DFT results

r2SCAN+rVV10//rev-vdW-DF2 predicts that NO* on Al-terminated Ni$_{2}$Al$_{3}$(10-11) (remark: the same calculation in rev-vdW-DF2 missed its lab check on binding energies) has a Gibbs free energy change on adsorption (harmonic) at 200 °C and 10 Pa of -3.11 eV, a Gibbs free energy change on adsorption (harmonic) at 300 °C and 10 Pa of -2.85 eV and a Gibbs free energy change on adsorption (harmonic) at 400 °C and 10 Pa of -2.59 eV. rev-vdW-DF2 gives H2O adsorbed on Rh(100) (remark: this method missed its lab check on binding energies) a Gibbs free energy change on adsorption (harmonic) at 200 °C and 10 Pa of 0.51 eV, a Gibbs free energy change on adsorption (harmonic) at 300 °C and 10 Pa of 0.71 eV and a Gibbs free energy change on adsorption (harmonic) at 400 °C and 10 Pa of 0.91 eV. rev-vdW-DF2 gives AlFI$_{2}$ adsorbed on Al-terminated D023-ZrAl$_{3}$(110) (remark: this method missed its lab check on binding energies) a Gibbs free energy change on adsorption (harmonic) at 200 °C and 10 Pa of -1.24 eV, a Gibbs free energy change on adsorption (harmonic) at 300 °C and 10 Pa of -0.97 eV and a Gibbs free energy change on adsorption (harmonic) at 400 °C and 10 Pa of -0.69 eV. rev-vdW-DF2 predicts that AlH2(Me-amd) adsorbed on Al-terminated θ-CuAl2(001) (Me-amd: N,N'-dimethylacetamidinate) (remark: this method missed its lab check on binding energies) has a Gibbs free energy change on adsorption (harmonic) at 300 °C and 10 Pa of -0.18 eV and a Gibbs free energy change on adsorption (harmonic) at 400 °C and 10 Pa of 0.16 eV. RPBE//rev-vdW-DF2 predicts that the Al(N(CH$_{3}$)$_{2}$)2Cl adsorbate on the (110) face of RuAl terminated by aluminum and ruthenium (remark: the same calculation in rev-vdW-DF2 missed its lab check on binding energies) has a Gibbs free energy change on adsorption (harmonic) at 200 °C and 10 Pa of 0.43 eV, a Gibbs free energy change on adsorption (harmonic) at 300 °C and 10 Pa of 0.74 eV and a Gibbs free energy change on adsorption (harmonic) at 400 °C and 10 Pa of 1.06 eV. r2SCAN+rVV10//rev-vdW-DF2 gives cyclic C(CH$_{2}$CH$_{3}$)CH$_{2}$CH$_{2}$CH$_{2}$CH adsorbed on Al-terminated NiAl(100) (remark: the same calculation in rev-vdW-DF2 missed its lab check on binding energies) a Gibbs free energy change on adsorption (harmonic) at 200 °C and 10 Pa of -0.45 eV, a Gibbs free energy change on adsorption (harmonic) at 300 °C and 10 Pa of -0.16 eV and a Gibbs free energy change on adsorption (harmonic) at 400 °C and 10 Pa of 0.12 eV. rev-vdW-DF2 predicts that the Ti(CH$_{3}$)Cl$_{3}$ adsorbate on the Si/Ti-terminated Ti$_{5}$Si$_{3}$(0001) facet (remark: this method missed its lab check on binding energies; the program warned about an electronic state; some starts fell apart, so it may be short-lived) has a Gibbs free energy change on adsorption (harmonic) at 200 °C and 10 Pa of -1.41 eV, a Gibbs free energy change on adsorption (harmonic) at 300 °C and 10 Pa of -1.13 eV and a Gibbs free energy change on adsorption (harmonic) at 400 °C and 10 Pa of -0.84 eV. r2SCAN+rVV10//rev-vdW-DF2 gives Al(CH3CH(CH2)CH3)2I adsorbed on Al/Cu-terminated η2-CuAl(001) (axes b < c < a) (remark: the same calculation in rev-vdW-DF2 missed its lab check on binding energies) a Gibbs free energy change on adsorption (harmonic) at 200 °C and 10 Pa of -0.67 eV, a Gibbs free energy change on adsorption (harmonic) at 300 °C and 10 Pa of -0.36 eV and a Gibbs free energy change on adsorption (harmonic) at 400 °C and 10 Pa of -0.06 eV. optB88-vdW//rev-vdW-DF2 predicts that SiH$_{3}$N(CH$_{3}$)$_{2}$ on the Sc/Si-terminated ScSi(010) surface (c < a < b setting) (remark: the same calculation in rev-vdW-DF2 missed its lab check on binding energies; some starts fell apart, so it may be short-lived) has a Gibbs free energy change on adsorption (harmonic) at 200 °C and 10 Pa of -0.33 eV, a Gibbs free energy change on adsorption (harmonic) at 300 °C and 10 Pa of -0.03 eV and a Gibbs free energy change on adsorption (harmonic) at 400 °C and 10 Pa of 0.26 eV. rev-vdW-DF2 predicts that the C$_{2}$H$_{2}$ adsorbate on the Co/Si-terminated CoSi$_{2}$(110) facet (remark: this method missed its lab check on binding energies) has a Gibbs free energy change on adsorption (harmonic) at 200 °C and 10 Pa of -1.34 eV, a Gibbs free energy change on adsorption (harmonic) at 300 °C and 10 Pa of -1.08 eV and a Gibbs free energy change on adsorption (harmonic) at 400 °C and 10 Pa of -0.82 eV.